Computed values

crystal	space group	system	method	density of states within about 0.2 eV of the Fermi level [states/eV per atom]	spin polarisation near the Fermi level [%]	largest spin moment on one atom [μB]
PdNiCu2	R-3m	(11-20) surface, 5.2 Å film	HSEsol	0.215	9.78	1.093